CuIn2Se3Cl (Cm), (010) surface, 8.2 Å film / r2SCAN meta-GGA / nearest-neighbor distance averaged over all atoms 2.427 Å / film thickness (nucleus to nucleus) 7.268 Å / shortest interatomic contact 2.270 Å
Cu2C3S3 (No. 2), Sb_C (site 1 of 3), site fraction 1/12 / HSE06 hybrid DFT / density of states within about 0.4 eV of the Fermi energy 0.184 states/eV per atom